{"formula": "a-SiO2 (4.1 OH/nm²)", "case": "band of the bend of OH bonded to Si (the higher in wavenumber of 2 such; one mode per cell) at the reacting site after the step O-H* + SiMe3Cl → O-SiMe3* + HCl, simulation cell of 1.5 nm²", "xc": "rev-vdW-DF2", "remark": "not checked against measurements; one small patch, and a learned potential made the glass; the product may have lower forms", "IIR per cell (E ⊥ surface) [km/mol]": 31}